iPrCpH adsorbed on bare Cu(111), molecular adsorption, coverage 1.14 nm⁻² by rev-vdW-DF2 => shortest bond from adsorbate C to surface Cu 2.32 Å